Formula & Space group & Method & Result \\
\hline
AgHgPO4 & Fdd2 & r²SCAN & volume per atom 13.7 Å³/atom \\
CaPtAl6 & P4/mmm & r²SCAN & density of states at the Fermi level with spin-orbit coupling 0.32 per eV per atom; cohesive energy with SOC 4.12 eV per atom \\
monoclinic C$_{14}$H$_{11}$NO$_{4}$ & C2/c, no. 15 & r2SCAN+rVV10 & electron density-of-states effective mass 2.7 mₑ; effective conduction band density of states (300 K) 1.1e+20 per cm³; spacing of the two lowest CBs 0.00 eV; effective mass of holes 4.0 mₑ; hole DOS mass m$_{dh}$ 5.4 mₑ; N$_{V}$ (300 K) 3.1e+20 per cm³ \\
Au2Sb3 & R-3m & r²SCAN & λ at the reflectance dip 720 nm; minimum reflectance of the dip 79 % \\
monoclinic AlFeLa$_{2}$ & Cm, no. 8 & r²SCAN & bulk modulus 29 GPa \\
triclinic Hg$_{2}$IrO$_{6}$Rb$_{2}$ & P-1, no. 2 & r²SCAN & d$_{NN}$(Ir–O) 1.87 Å; d$_{NN}$(Hg–O) 2.05 Å; d$_{NN}$(Rb–O) 2.78 Å \\
orthorhombic BaS$_{4}$Tm$_{2}$ & Pnma, no. 62 & r2SCAN+rVV10 & avg. Bader charge (Ba) 1.48 e; avg. Bader charge (Tm) 1.99 e; avg. Bader charge (S) -1.36 e \\
tetragonal CuNi$_{2}$Zn & P4/mmm, no. 123 & r²SCAN & absorption cross section per unit volume of a small sphere in water from 400 to 700 nm 18 μm²/μm³; absorption cross section per unit volume of a small sphere in water from 700 to 1350 nm 5.2 μm²/μm³ \\
TiTaInC & P-6m2 & r²SCAN & bulk modulus 166 GPa \\
orthorhombic GaLaOS$_{2}$ & Pbcm, no. 57 & r²SCAN & hole effective mass along [001] 0.83 mₑ; effective hole mass parallel to b 1.3 mₑ; m*$_{h}$,a 14 mₑ \\
tetragonal Mg$_{5}$Sc$_{4}$ & I4/mmm, no. 139 & r²SCAN & bulk modulus 48 GPa \\
LiAl(SO4)2 & C2/m & HSE & theoretical band gap 7.92 eV \\